DFT results

InPt (R-3m) by DFT (r2SCAN) → D_calc 14.54 g/cm^3, average nearest-neighbor distance ⟨d_NN⟩ 2.840 Å, mean bond length at the Pt site for 8-fold coordination 2.843 Å
S2Se3TeZn6 (P1) by DFT (r2SCAN) → D_calc 5.052 g/cm^3, average nearest-neighbor distance ⟨d_NN⟩ 2.392 Å, a-axis length 6.905 Å, b-axis length 6.913 Å, lattice constant c 6.917 Å, mean bond length at the Se site for 4-fold coordination 2.461 Å
ordered HgSe0.75Te0.25 (Pmm2) by DFT (r2SCAN) → D_calc 7.822 g/cm^3, average nearest-neighbor distance ⟨d_NN⟩ 2.699 Å, a-axis length 4.443 Å, b-axis length 8.892 Å, lattice constant c 6.271 Å, average Hg-site bond length (4 nearest neighbors) 2.721 Å
InSSb3Se4Te (Cm) by r2SCAN+D3(BJ) → D_calc 5.707 g/cm^3, average nearest-neighbor distance ⟨d_NN⟩ 2.699 Å, a-axis length 19.59 Å, b-axis length 4.016 Å, lattice constant c 7.113 Å, angle between the a and c axes of the conventional cell 96.58 degrees
HgS2Se2Zn3 (P3m1) by DFT (r2SCAN) → D_calc 5.665 g/cm^3, average nearest-neighbor distance ⟨d_NN⟩ 2.396 Å, a-axis length 3.992 Å, lattice constant c 13.14 Å, average Hg-site bond length (4 nearest neighbors) 2.558 Å
Ag2SrY (Fm-3m) by DFT (r2SCAN) → D_calc 6.232 g/cm^3, average nearest-neighbor distance ⟨d_NN⟩ 3.238 Å, a-axis length 7.477 Å, average Ag-site bond length (8 nearest neighbors) 3.238 Å
ordered Hf0.5Zr0.5Au4 (P4/m) by DFT (r2SCAN) → D_calc 17.10 g/cm^3, average nearest-neighbor distance ⟨d_NN⟩ 2.878 Å, a-axis length 6.611 Å, lattice constant c 4.100 Å, average Hf-site bond length (12 nearest neighbors) 2.915 Å
RhCu2 (Fd-3m) by DFT (r2SCAN) → D_calc 10.37 g/cm^3, average nearest-neighbor distance ⟨d_NN⟩ 2.488 Å, a-axis length 6.654 Å, average Rh-site bond length (16 nearest neighbors) 2.789 Å